crystal	space group	functional	DOS at EF [per eV per atom]
MnPt5Bi	P4/mmm	r²SCAN	0.45
Zr3TiSb2P2	P3m1	r²SCAN	0.28
Ti4Ir2O	Fd-3m	r²SCAN	0.86
ZrVB3	Cmcm	r²SCAN	0.20
Fe4Pt5	I4/mmm	r²SCAN	0.77
Y20Sn12C	P2/m	r²SCAN	0.51
ZrSnBi	P4/nmm	r2SCAN+rVV10	0.39
Ba4GaBi8	Pmm2	r2SCAN+rVV10	0.38